Simulation summary

r²SCAN+rVV10 run on bare W(110), HfCl4 adsorbed on a full inhibitor layer of trimethylamine (bound by NMe3 → C3H8N* + ½ H2; 3.4 per nm²), 1.48 nm² cell (remark: it binds more strongly between the inhibitors) finished: minimum Hf(molecule)–H(inhibitor) distance = 2.97 Å, height of the precursor Hf atom above the topmost heavy atom of the undisturbed layer = 2.9 Å, Bader charge of the adsorbate = -0.19 e
transition-state theory on RPBE with PBEsol's prefactor run on single Ru adatom at a square-microfacet (A-type) step on Ru(0001) with Ge occupying every third site along its edge (remark: the same calculation in r2SCAN+rVV10 missed its lab check on barriers; functionals disagree on its spin; the added element's arrangement is assumed) finished: step-down hop rate per path at 25 °C = 0.10 s⁻¹, step-down hop rate per path at 100 °C = 49 s⁻¹, step-down hop rate per path at 250 °C = 57000 s⁻¹, step-down hop rate per path at 400 °C = 2.8e+06 s⁻¹
HSE06 on r²SCAN geometries run on heavily doped InAs (F-43m) with 3.12% substitution of In by Zn ([Zn] = 5.6×10²⁰ cm⁻³), periodic impurity array (q = 0), undoped r2SCAN+rVV10 latt. params., w/o SOC (remark: not checked against measurements) finished: hole Fermi energy Ev − EF of the undoped host at equal hole density in the rigid-band approximation = 0.190 eV, rigid-band density of states at the Fermi level of the undoped host at the same hole concentration = 4.5e+21 per eV per cm³
PBE0-D3(BJ)//ωB97X-D3(BJ) run on dissociative electron attachment to gas-phase CH3CF=CH2 giving H⁻ + CH3CFCH, parent molecule: 2-fluoropropene (remark: not checked against measurements) finished: thermochemical threshold at 0 K = 4.18 eV
RPBE + a wind-force scattering model run on ScSi (Cmcm), jump of one host Sc atom into a neighboring Sc vacancy, 3.49 Å jump with fractional vector -0.5, -0.22, -0.5 (remark: the same calculation in r2SCAN missed its lab check; its sign is often wrong in transition metals) finished: electromigration wind-force coefficient K, Z*_wind × ρ, with j parallel to the jump vector (negative = force in the direction of electron flow) = -201 μΩ-cm
r2SCAN run on amorphous InGaZnO4 of low density (5.53 g/cm³), Ga atom (bonded to 4 O at 1.80 to 1.91 Å) (the lower in coupling of 2 such), defect-free, quenched sample 5 (remark: such values missed their lab check; a learned potential made the glass) finished: C_Q (e²qQ/h) of ⁷¹Ga = 18.7 MHz, asymmetry parameter of the nuclear quadrupole interaction = 0.73
r2SCAN run on amorphous In-Zn oxide (In:Zn = 1:1), O atom (bonded to 4 In; 2.85 Å from the defect) at interstitial H (charge +1; as a hydroxyl; nearest metals In at 2.3 Å, Zn at 2.5 Å, In at 2.6 Å, In at 2.6 Å and In at 2.9 Å) (remark: such values missed their lab check; a learned potential made the glass) finished: ¹⁷O quadrupole coupling constant (C_Q) = -1.57 MHz, asymmetry parameter of the nuclear quadrupole interaction = 0.82
r²SCAN ΔSCF on r²SCAN+rVV10 geometries run on clean (0001)-oriented α-Al2O3 surface, C atom (bonded to H and 3 F) of intact adsorbed CHF3, surface coverage 0.73 nm⁻² (remark: its lab check passed, but had no case like this; less sure, as electrons probably drifted into a level that the hole pulls down) finished: carbon 1s ionisation energy referred to the adsorbate-free surface's vacuum level after calibration against a single measured line = 298.22 eV
LAK + Landauer transport run on Sc-rich antiphase domain boundary on (2 1 0), displacement 1/2[1 -1 1], in CsCl-type ScAl (remark: the same calculation in r2SCAN missed its lab check on pure metals' clean boundaries; without spin, though a magnetic state lies lower) finished: RA = 2.95 fΩ m², average reflection probability R = 52.5 %, Landauer conductance per unit cross-sectional area = 0.1781 ×10¹⁵ S/m²
r²SCAN + spin-orbit coupling + Boltzmann transport with a constant mean free path run on Hf5CuPb3 (P63/mcm), r²SCAN geometry (remark: not checked against measurements) finished: transverse orbital magnetoresistance Δρ/ρ at Bλ = 100 T nm (averaged over three axes) = 3.3 %, transverse orbital magnetoresistance Δρ/ρ at Bλ = 1000 T nm (averaged over three axes) = 65 %, longitudinal orbital magnetoresistance Δρ/ρ at Bℓ = 100 T nm, averaged over three axes = 1.6 %, longitudinal orbital magnetoresistance Δρ/ρ at Bℓ = 1000 T nm, averaged over three axes = 23 %
r2SCAN run on RuAl (Pm-3m), pure shear stress on the (123) plane in the [-1-11] direction (remark: past the first instability in r2SCAN) finished: Ru–Ru distance for the most elongated Ru–Ru neighbor pair under 21% shear strain = 3.348 Å, Ru–Ru distance for the most elongated Ru–Ru neighbor pair under 24.5% shear strain = 3.412 Å, Ru–Ru distance for the most elongated Ru–Ru neighbor pair under 26.2% shear strain = 3.448 Å, Ru–Ru distance for the most elongated Ru–Ru neighbor pair under 28% shear strain = 3.489 Å
optB88-vdW//r²SCAN+rVV10 run on bare Cu(111), reaction CoCp2 → C10H9Co* + H* (by C-H scission; CoCp2 = bis(cyclopentadienyl)cobalt) at a full inhibitor layer of acetic acid (bound by AcOH → C2H3O2* + ½ H2; 6.7 per nm²), less one molecule per cell,, 1.48 nm² cell (remark: not checked against measurements; the inhibitors move aside, over an unknown barrier) finished: saddle-point energy relative to the isolated reactants = 1.24 eV, activation barrier from the adsorbed state = 2.20 eV, ΔE‡ shift of the TS level by the inhibitor (inhibited − uninhibited, best site on each) = 1.23 eV, ΔE, separated reactants → adsorbed products = 0.68 eV